Formula, Space group, Functional, Dense-line contrast of the mask [%], Mask's best-focus shift between two pitches [nm]
orthorhombic PtMo5Nb6, "Immm, No. 71", "Meep, on r2SCAN", 90.4, 13.2